DFT results

Ga dangling bond backed by two As atoms and one O atom near the Al2O3 interface with the cation-terminated (001) face of In0.5Ga0.5As, 0.5 Å into the In0.5Ga0.5As from interface 1, the upper cation-terminated (001) face of In0.5Ga0.5As against Al2O3, total charge 0, reaction: among the atoms of Ga• + NH3, a step that breaks N-H and forms Ga-H and Al-O; hybrid DFT (HSE06) (remark: one path at one site in one model; an end point may not be fully relaxed; not checked against measurements); IS energy referenced to the separated reactants, neutral dangling bond and gas-phase NH3: -0.22 eV